First-principles data

Within r2SCAN+rVV10, a free-standing (001) film of 6 cation layers cut from polar orthorhombic (Pca21) Hf0.5Zr0.5O2 (polar axis c, Hf and Zr in alternate planes, with 2 × (O replaced by 2 F) on each face per 26 Å² cell, faces named by its polarization as cut) (remark: not checked against measurements; the film left that phase as it relaxed, and what it became depends on the search; the k-mesh can miss a band edge) is found to have an ionisation potential at the positive polar surface of 7.80 eV, an E_vac − E_VBM at the negative polar surface of 7.80 eV, an Eea (positively polarised face) of 3.36 eV, an EA (negative polar face) of 3.36 eV and a computed bandgap energy (counting any surface states) of 4.44 eV.
A Ga atom (neighbours O at 1.79, 1.84, 1.87 and 1.89 Å; nearest metal Zn at 2.90 Å; 4.47 Å from the defect) at an O vacancy (charge +1; the missing O was bonded to 1 Ga and 2 Zn; nearest metals Ga at 1.8 Å, Zn at 2.1 Å, Zn at 2.1 Å, Zn at 3.2 Å and Zn at 3.5 Å) in amorphous phase of InGaZnO₄ (3 K/ps quench) was studied in LAK on r2SCAN geometries (remark: a learned potential made the glass; this form is never the stable one in HSE06), where its atomic s spin population ρs in the PAW sphere equals 0.004 electrons, its atomic p spin population (PAW sphere) equals 0.005 electrons and its l = 2 spin population in the atom's PAW augmentation sphere equals 0.001 electrons.
One H2 molecule in a-ZrO₂ (at one cell's bottleneck, in a ring of 4 Zr and 4 O atoms, centred 0.8 Å from the nearest atom of the undisturbed glass, closest contact H to O 1.92 Å) was studied in r2SCAN+rVV10 (remark: not checked against measurements; a learned potential made the glass; bonds of the glass change; for the intact gas, which may also react with the glass), where its gas permeation barrier, taken as the maximum insertion energy along the easiest path through the glass with respect to the free gas equals 2.02 eV, its percolation barrier for diffusion through the glass, measured from the deepest site equals 1.97 eV and its ZPE-corrected minus uncorrected permeation barrier equals 0.18 eV.
Within CCSD(T)//ωB97X-D3(BJ), the gas-phase dissociative electron attachment e⁻ + MoCpH2 → MoCpH + H⁻ (remark: not checked against measurements; a ground state's spin is unsure) is found to have a minimum energy thermochemically required for the reaction at 0 K of 2.02 eV.
Within r2SCAN, amorphous Ti₃₇Al₂₇C₃₆ with one added Nb atom (relaxed from the largest voids, mean over sites) (remark: a learned potential made the glass) is found to have a local magnetic moment of Nb in the relaxed position of 0.0 μB and a first-neighbour distance of the Nb atom at its local energy minimum of 2.18 Å.
MgPd₅P (space group P4/mmm, #123) (r2SCAN structure) was studied in HSE06, where its Fermi velocity averaged over the Fermi surface equals 7.73 ×10⁵ m/s.
Within r2SCAN+rVV10, Pca2₁ Hf₀.₅Zr₀.₅O₂ with 3.12% Ca on cation sites, compensated by vacancies on 1.56% of O sites ((001) film at -1% biaxial strain, one quasi-random Zr16Hf15CaO63 cell) is found to have an average AIM (Bader) charge of Ca of 1.58 e, an average AIM (Bader) charge of Hf of 2.72 e, an average AIM (Bader) charge of Zr of 2.69 e and an average AIM (Bader) charge of O of -1.36 e.
Within LAK, Os₂B₃ (space group P6₃/mmc, #194) (r2SCAN structure) is found to have a Fermi velocity averaged over the Fermi surface of 8.00 ×10⁵ m/s.
Within scalar-relativistic r2SCAN, a free pair of neutral chlorine and barium atoms (lowest electronic state found, relative to the separate atoms) (remark: not checked against measurements) is found to have a pair interaction energy at an interatomic distance of 1.2 Å of 82.22 eV, a pair interaction energy at an interatomic distance of 1.3 Å of 55.97 eV, a pair interaction energy at an interatomic distance of 1.4 Å of 37.83 eV, a pair interaction energy at an interatomic distance of 1.5 Å of 25.18 eV, a pair interaction energy at an interatomic distance of 1.6 Å of 16.14 eV and a pair interaction energy at an interatomic distance of 1.8 Å of 5.127 eV.
Within HSE06-D3(BJ)//r2SCAN+rVV10, the reaction toluidine → toluidine* (which only swaps a proton with the surface; toluidine = p-toluidine) on amorphous HfO₂ surface bearing 6.7 OH groups per nm² (1.19 nm² cell) (remark: not checked against measurements; one patch of a glass that a learned potential made; other bonds change too; the step only swaps a proton, and leaves the molecule whole) is found to have an adsorbed-product state energy with respect to the isolated reactants of -1.70 eV.
Within r2SCAN, hcp Ru(0001) surface with a single F adatom per surface supercell (101 Å² surface cell) (remark: not checked against measurements) is found to have a fraction of reflected electrons with conserved in-plane wavevector of 0.90 and an interband reflection probability of electrons of 0.18.
An ordered monolayer of the thiol C2H6S (R-SH → RS* + H*, R = ethyl, H* on a surface anion) on pristine m-WO₃(001) (1.84 molecules per nm², 1 per cell) was studied in rev-vdW-DF2 (remark: this kind of calculation missed its lab check; protons moved, so the layer isn't quite the equation's product), where its coating thickness t (highest atom of the surface before coating to highest atom of the monolayer, H ignored) equals 2.5 Å.
Pt(111) bearing a Cp adlayer (1.29 nm² cell) was studied in optB88-vdW//rev-vdW-DF2 (remark: not checked against measurements), where its average formation energy per adsorbate at a coverage of 0.8 nm⁻², relative to gas-phase CH₄ and H₂ equals 4.05 eV, its average formation energy per adsorbate at a coverage of 1.6 nm⁻², relative to gas-phase CH₄ and H₂ equals 4.20 eV, its average formation energy per adsorbate at a coverage of 2.3 nm⁻², relative to gas-phase CH₄ and H₂ equals 4.24 eV and its average formation energy per adsorbate at a coverage of 3.1 nm⁻², relative to gas-phase CH₄ and H₂ equals 4.47 eV.
surface decomposition of MoOI₃* to MoI₃* + O* on the Si termination of tetragonal-phase MoSi₂(112) was studied in rev-vdW-DF2 (remark: this method puts whole depositions too far uphill), where its reaction energy relative to isolated adsorbed species, without coadsorbate interactions equals -0.81 eV.
the elementary step IrH(PF₃)₃* → Ir(PF₃)₃* + H* at the Al/Ir-terminated (110) surface of IrAl was studied in rev-vdW-DF2 (remark: this method puts whole depositions too far uphill), where its reaction energy relative to isolated adsorbed species, without coadsorbate interactions equals -0.15 eV.
Within transition-state theory on ωB97M-V//PBE0-D3(BJ), the gas-phase reaction Hf(NMe2)3(NEtMe) → HfH(NMe2)3 + MeN=CHMe (remark: not checked against measurements; the saddle lies below the separated products) is found to have a log10 k_uni (s⁻¹) in the high-pressure limit at 200 °C of -4.8, a log10 k_uni (s⁻¹) in the high-pressure limit at 300 °C of -1.7 and a log10 k_uni (s⁻¹) in the high-pressure limit at 400 °C of 0.6.
Within rev-vdW-DF2//r2SCAN+rVV10, the reaction CHO2* → CHO* + O* at a full inhibitor layer of HCOOH (bound by HCOOH → CHO2* + ½ H2; 7.2 per nm²) on bare Mo(110) (1.54 nm² cell) (remark: r2SCAN+rVV10 missed its lab check on layers' densities and losses; the products may lie far above their lowest places) is found to have an energy of reaction to the adsorbed products of 1.55 eV.
Within ωB97M-V//r2SCAN+rVV10, the etch step F2(g) → 2 F (together on its neighbour Si), with the surface's Ge-Si and Si-H parted (the first reaction of F2 near the Ge-Si dimer bond of (*Si)2(*SiH)GeH) on Si₀.₅Ge₀.₅(100)-(2×1) with one H per dimer atom (at a site where one Ge atom starts bonded to H at 1.54, Si at 2.40, Si at 2.41, Si at 2.44 Å, 1.22 nm² cell) (remark: not checked against measurements; one random arrangement of the alloy; other bonds change too) is found to have a reaction energy referenced to the separated reactants of -7.58 eV.
CH₃CCH₂ adsorbed on the N/Ti termination of TiN(100) was studied in rev-vdW-DF2 (remark: this method missed its lab check), where its formation energy with CH₄(g) and H₂(g) as reference states equals 3.12 eV.
Within HSE06-D3(BJ)//r2SCAN+rVV10 with a ωB97M-V cluster correction, the etch step (*O)3SiF + HF(g) + HF(g) → (*O)2SiF2 + *OH + HF(g) (HF breaking the Si-O back bond, with a second HF as the proton's relay) on (101) face of low cristobalite (SiO₂) bearing 4.9 F atoms per nm² (1.63 nm² cell) (remark: not checked against measurements) is found to have an E(slab with both reactants co-adsorbed) − E(slab) − ΣE(isolated molecules) of -0.58 eV, an energy of reaction for infinitely separated reactants and products of 0.14 eV and a reaction energy from separated reactants to adsorbed products of -0.17 eV.
Cl on C's site next to a vacancy of C in 4H-SiC (space group P63mc) (on the quasi-cubic site of C and the quasi-cubic site of C, net spin 0 μB at charge +3 and 1 μB at charge +2, in a metastable form at charge +3) was studied in r2SCAN (remark: such values missed their lab check), where its E(q = +3, Req of q = +2) − E(q = +3, Req of q = +3) equals 0.53 eV, its Huang–Rhys factor S for relaxation in charge state +3 from the geometry of charge state +2 equals 14, its effective vibrational energy ħΩ of the charge +3 state along the +3/+2 configuration coordinate equals 34 meV, its E(q = +2, Req of q = +3) − E(q = +2, Req of q = +2) equals 0.60 eV, its Huang–Rhys factor S for relaxation in charge state +2 from the geometry of charge state +3 equals 14 and its effective vibrational energy ħΩ of the charge +2 state along the +3/+2 configuration coordinate equals 38 meV.
Within r2SCAN, wurtzite Al0.67Sc0.33N with P on 2.08% of the anion sites (stress-free, one quasi-random Al32Sc16PN47 cell, single domain) (remark: not checked against measurements) is found to have a 33 component of the piezoelectric stress tensor e of 2.36 C/m², a 31 component of the piezoelectric stress tensor e of -0.68 C/m², a 15 component of the piezoelectric stress tensor e of -0.22 C/m² and an effective e31 of a clamped film of -2.05 C/m².
gold cluster (n = 3) on a graphene support (unreacted with the surface) was studied in PBEsol (remark: the same calculation in r2SCAN+rVV10 missed its lab check), where its energy of the heaped or upright form less the flat-lying form equals -0.66 eV.
Within ωB97M-V//ωB97X-D3(BJ), the gas-phase dissociation HfF4(py)⁻ → HfF3(py)⁻ (rearranged) + F (py: pyridine) (remark: not checked against measurements) is found to have a dissociation energy D_0 of 6.06 eV.
a free pair of neutral nitrogen and tantalum atoms (lowest electronic state found, classical scattering by the repulsive part of the potential, by centre-of-mass energy) was studied in scalar-relativistic CCSD(T) (remark: not checked against measurements; less sure, as one determinant describes the pair poorly), where its σm at 300 eV equals 1.65 Å², its σm at 1000 eV equals 0.848 Å² and its σm at 3000 eV equals 0.405 Å².
Within r2SCAN-D4//ωB97X-D3(BJ), the gas-phase ion-pair formation e⁻ + CF3CH=CF2 → CF2CHCF2⁺ + F⁻ + e⁻ (parent molecule: 1,1,3,3,3-pentafluoropropene) (remark: not checked against measurements) is found to have a minimum energy thermochemically required for the reaction at 0 K of 8.96 eV.
the gas-phase reaction CaEt2 → CaEt + Et was studied in ωB97M-V//PBE0-D3(BJ) (remark: not checked against measurements), where its bond dissociation enthalpy at 298 K equals 189.4 kJ/mol, its ΔrG (298 K, 1 bar) equals 142 kJ/mol, its ΔrG (500 K, 1 bar) equals 107 kJ/mol and its ΔrG (700 K, 1 bar) equals 72 kJ/mol.
a free pair of neutral potassium and mercury atoms (lowest electronic state found, relative to the separate atoms) was studied in scalar-relativistic Hartree-Fock (remark: not checked against measurements), where its pair interaction energy at an interatomic distance of 0.3 Å equals 8748.0 eV, its pair interaction energy at an interatomic distance of 0.35 Å equals 5895.8 eV, its pair interaction energy at an interatomic distance of 0.4 Å equals 4083.0 eV, its pair interaction energy at an interatomic distance of 0.45 Å equals 2896.0 eV, its pair interaction energy at an interatomic distance of 0.5 Å equals 2108.5 eV and its pair interaction energy at an interatomic distance of 0.6 Å equals 1196.8 eV.
wurtzite AlN with Mg on 25% of the cation sites and Hf on 25% of the cation sites (stress-free, one quasi-random Al24Mg12Hf12N48 cell) was studied in HSE06 (remark: not checked against measurements), where its cell length a equals 3.326 Å and its c-axis lattice constant equals 4.987 Å.
Within r2SCAN ΔSCF, the Hᵢ–Mg_Al pair in alpha-Al₂O₃ (charge 0, atom: Mg with 6 O at 1.87 to 2.22 Å and 1 H at 1.97 Å, part of the defect) (remark: such values missed their lab check, which had only other elements; the frozen core may make Mg's shifts 10 to 20% too large) is found to have a Mg 2p core-level shift with respect to Mg_Al in the -1 charge state of 0.78 eV, an initial-state contribution to the Mg 2p core-level shift relative to substitutional Mg on the Al site in charge state -1 of 0.79 eV and a final-state contribution to the Mg 2p core-level shift relative to Mg on the Al site in charge state -1 of -0.01 eV.
A Zn atom (bonded to 5 O; 2.73 Å from the defect) at interstitial H (charge -1; as H on metal; nearest metals In at 1.7 Å, Ga at 2.6 Å, Zn at 2.7 Å, Ga at 2.8 Å and Zn at 3.1 Å) in a-InGaZnO (In:Ga:Zn = 2:1:3) was studied in HSE06 on r2SCAN geometries (remark: such values missed their lab check; a learned potential made the glass; usually not the lowest form at this charge; includes a lasting rearrangement of the glass), where its ⁶⁷Zn C_Q equals 25.3 MHz.
An O atom (bonded to 1 Ga and 2 Zn at 1.82 to 1.97 Å) in a-InGaZnO (In:Ga:Zn = 1:3:2) (defect-free, quenched sample 4) was studied in r2SCAN (remark: such values missed their lab check; a learned potential made the glass), where its ¹⁷O quadrupole coupling constant (C_Q) equals 4.00 MHz and its ηQ equals 0.59.